Simulation summary

According to r2SCAN+rVV10, the band of the O-H stretch of weakly hydrogen-bonded OH bonded to Si (one mode per cell) at the reacting site before the step O-SiMe3* + ZrCp(NMe2)3 → O-Zr(C5H5)(NMe2)2* + SiMe3(NMe2) (earlier: SiMe3(NMe2) binds at O-H and loses NMe2 as HNMe2) on (101)-oriented alpha-cristobalite SiO<sub>2</sub> with 4.9 Q3 Si-OH surface sites per nm² (in-plane cell area of 1.6 nm²) (remark: such values missed their lab check in r2SCAN+rVV10; rough for a hydrogen-bonded group) has an anharmonic wavenumber (Morse estimate) of 3497 cm-1.